Computed values

Within r2SCAN+D3(BJ), an atomically thin sheet of Sb₂SSe₂ (bilayer, parallel stacking, Se over Se) is found to have a calculated VBM–CBM gap of 0.63 eV.
Within DFT (PBEsol), Hf₂Ir₃Ni₃ in Pmmm is found to have a calculated VBM–CBM gap of 0.00 eV.
TiGeO₄ in P2₁ (SL with (m, n) = (4, 4)) was studied in DD-RSH-CAM, where its calculated VBM–CBM gap equals 7.73 eV.
Within AM05, Na₂NiCuAs₂ in P-6m2 is found to have a calculated VBM–CBM gap of 0.00 eV.